Simulation summary

* Ti(HI)NI3* on N/Ti-terminated TiN(100): rev-vdW-DF2 minimum adsorbate–surface Ti–N distance 2.08 Å, shortest Ti-Ti bond length at the adsorbate/surface interface 2.79 Å, minimum adsorbate–surface I–Ti distance 2.88 Å, minimum adsorbate–surface N–Ti distance 1.84 Å, maximum Ti-I bond length within the adsorbate 3.20 Å, d_I–H of the adsorbed species 1.64 Å